DFT results

According to PBEsol+D3, AuAlS2 [I-42d] has a conduction-band effective mass of 0.17 m₀.
According to PBEsol, SrThI6 [R-3] has a static ε_r of 8.5.
According to r2SCAN, delafossite copper indium oxide [R-3m] (uniaxially strained by +0.5% along [0001]) has a strain energy of 0.261 meV atom⁻¹ and a uniaxial stress (+ tensile, − compressive) of 1.231 GPa.
At the r2SCAN+SOC level, CuSr [R-3m] (uniaxially strained by -3% along [0001]) shows an atomic volume of 30.5 Å³ per atom.
According to PBEsol, AgNi7 [Fm-3m] (in the unit cell of Pd7Ag) has a frequency of the lowest Γ-point optical mode (negative values denote imaginary frequencies) of 31.92 1/cm.
According to BEEF-vdW, AlGa4In2N7 [Imm2] (remark: doubtful: it includes the strain energy of another functional's geometry) has a heat of formation of -0.36 eV per atom.
At the PBEsol level, NbNaLi2Se4 [I-42m] (remark: doubtful: the cell is unstable against strain in DFT) shows an elastic stiffness c11 of 58.42 GPa, an elastic stiffness c12 of 14.22 GPa, an elastic stiffness c13 of 17.47 GPa, an elastic stiffness c33 of 15.92 GPa and an elastic stiffness c44 of 11.47 GPa.
According to r2SCAN, ordered Cs0.5K1.5AuSb [Pm] has a heat of formation of -0.61 eV per atom.